{"compound": "vanadium pentoxide (V₂O₅)", "space_group": "C2/m", "method": "r2SCAN+rVV10", "D_calc [g/cc]": 3.46, "cohesive energy [eV per atom]": 5.90, "observed": "V2O5 (orthorhombic, Pmmn): cohesive energy = 3802 kJ/mol, or 5.629 eV per atom (atomization energy at 0 K); V2O5 (α, Pmmn): density = 3.4 g/cm³"}